Calculated properties

With r2SCAN, we obtain for double perovskite Nd₂ZnIrO₆ a mass density of 8.69 g/cc and an energy relative to competing phases of 17 meV atom⁻¹. Calculations on Sr3SiO5 [P4/ncc] with r2SCAN yield a mass density of 4.72 g/cc and a cohesive energy E<sub>c</sub> of 5.91 eV per atom.